When the (100) surface of LaSc2Rh9 [C2/m] (8.4 Å film) is calculated with PBEsol, the DOS within ~0.2 eV of EF is 1.044 states/eV per atom. When the (110) facet of Sn₅Te₆ [No. 12] (t_film = 18.6 Å) is calculated with r²SCAN, the DOS within ~0.2 eV of EF is 0.498 states/eV per atom. We ran PBEsol on BaMg₅Pt₂ [No. 71] and found that its DOS within ~0.2 eV of EF is 0.531 states/eV per atom. We ran r²SCAN on the (10-10) facet of La₆In₂Al [No. 189] (t_film = 14.6 Å) and found that its DOS within ~0.2 eV of EF is 1.342 states/eV per atom. When the (0001) facet of Ag₂Cu₅ [No. 166] (t_film = 14.8 Å) is calculated with r²SCAN, the DOS within ~0.2 eV of EF is 0.291 states/eV per atom. We ran r²SCAN on the (11-20) facet of Hf₄AuZnC₂ [No. 187] (t_film = 4.9 Å) and found that its DOS within ~0.2 eV of EF is 0.752 states/eV per atom. We ran r²SCAN on the (110) surface of NbAlC [P4/nmm] (8.9 Å film) and found that its DOS within ~0.2 eV of EF is 0.494 states/eV per atom. We ran PBEsol on the (11-20) facet of RuRh₂Co [No. 166] (t_film = 4.0 Å) and found that its DOS within ~0.2 eV of EF is 1.597 states/eV per atom, its DOS spin polarization near EF is -9.04 % and its maximum site-projected spin moment is 1.911 μ_B. When the (100) facet of Ca₃Pd [No. 62] (t_film = 7.7 Å) is calculated with optPBE-vdW (remark: doubtful), the DOS within ~0.2 eV of EF is 0.828 states/eV per atom. When the (110) facet of Ti₂Rh [No. 139] (t_film = 10.7 Å) is calculated with OFR2, the DOS within ~0.2 eV of EF is 1.003 states/eV per atom. We ran BEEF-vdW on the (10-10) surface of Mg4Pt2PdAu [R-3m] (5.2 Å film) and found that its DOS within ~0.2 eV of EF is 0.345 states/eV per atom. We ran PBEsol on the (110) surface of TiCoNiGa [F-43m] (4.1 Å film) and found that its DOS within ~0.2 eV of EF is 0.981 states/eV per atom and its maximum site-projected spin moment is 0.000 μ_B. When the (110) facet of Ti₃FeIr₂ [No. 123] (t_film = 10.3 Å) is calculated with HSE06, the DOS within ~0.2 eV of EF is 0.513 states/eV per atom. We ran BLYP on the (110) facet of ScAg₈ [No. 139] (t_film = 18.3 Å) and found that its DOS within ~0.2 eV of EF is 0.526 states/eV per atom. When the (010) facet of MgPd₆Ag₅ [No. 65] (t_film = 18.0 Å) is calculated with r2SCAN+D3(BJ)-ATM, the DOS within ~0.2 eV of EF is 0.432 states/eV per atom. We ran SCAN+rVV10 on a (010)-cut slab of BaSi₂ (~8 Å thick, outermost Ba replaced by Ca) and found that its DOS within ~0.2 eV of EF is 0.369 states/eV per atom. When the (100) facet of NiAgCu₅ [No. 107] (t_film = 6.6 Å) is calculated with HSE06, the DOS within ~0.2 eV of EF is 0.275 states/eV per atom. When Ag₇Al₃ [No. 2] is calculated with LDA (remark: doubtful), the DOS within ~0.2 eV of EF is 0.237 states/eV per atom. We ran MS0 on a (0001)-cut slab of Ti₃Mo₂ (≈9-Å-thick layer, film plane {111} in the underlying cubic frame, outermost Ti exchanged for Nb) and found that its DOS within ~0.2 eV of EF is 1.199 states/eV per atom. When the (11-20) facet of Mn₂AuN [No. 166] (t_film = 7.2 Å) is calculated with WC, the DOS within ~0.2 eV of EF is 0.614 states/eV per atom, the DOS spin polarization near EF is -19.99 % and the maximum site-projected spin moment is 3.155 μ_B. We ran r2SCAN+SOC on the (110) facet of Ca₄Au₅In [No. 123] (t_film = 7.6 Å) and found that its DOS within ~0.2 eV of EF is 0.533 states/eV per atom. We ran PBEsol on PdAu4Ag3 [I4/mmm] and found that its DOS within ~0.2 eV of EF is 0.307 states/eV per atom, its G_Hill is 36.06 GPa, its aggregate Young's modulus Y (VRH) is 100.5 GPa, its elastic constant C11 is 184.4 GPa, its elastic constant C12 is 140.0 GPa and its elastic constant C13 is 144.5 GPa. When a (110) film of Ba2MgAu (about 8 Å thick (on the ordered crystal's own axes), with Ag for the outermost Au) is calculated with r²SCAN, the DOS within ~0.2 eV of EF is 1.063 states/eV per atom. When the (001) surface of MgRh4Se8 [F-43m] (5.2 Å film) is calculated with r2SCAN+SOC, the DOS within ~0.2 eV of EF is 0.737 states/eV per atom. When a (111)-cut slab of MoO₂ (~8 Å thick, outermost O replaced by Se) is calculated with PBEsol, the DOS within ~0.2 eV of EF is 0.549 states/eV per atom, the DOS spin polarization near EF is -10.08 % and the maximum site-projected spin moment is 1.220 μ_B. When the (010) facet of Ni₃AgSn₂Bi [No. 8] (t_film = 8.3 Å) is calculated with PBEsol, the DOS within ~0.2 eV of EF is 0.630 states/eV per atom. When the (110) facet of NbMo₈ [No. 139] (t_film = 6.7 Å) is calculated with r²SCAN, the DOS within ~0.2 eV of EF is 0.962 states/eV per atom. We ran PBEsol on the (010) facet of Hf₃ZrC₂N₂ [No. 12] (t_film = 4.9 Å) and found that its DOS within ~0.2 eV of EF is 0.419 states/eV per atom. We ran PBEsol on the (100) surface of Fe2Ir [C2/m] (4.2 Å film) and found that its DOS within ~0.2 eV of EF is 1.327 states/eV per atom, its DOS spin polarization near EF is -3.00 % and its maximum site-projected spin moment is 2.876 μ_B. When the (010) surface of Ba2AuCu [Amm2] (11.3 Å film) is calculated with HSE06 (remark: doubtful), the DOS within ~0.2 eV of EF is 0.700 states/eV per atom. When the (11-20) surface of La2CuSi [R3m] (4.2 Å film) is calculated with LDA, the DOS within ~0.2 eV of EF is 0.975 states/eV per atom. When the (110) facet of YbPb [No. 123] (t_film = 5.0 Å) is calculated with r2SCAN+SOC (remark: doubtful), the DOS within ~0.2 eV of EF is 3.728 states/eV per atom.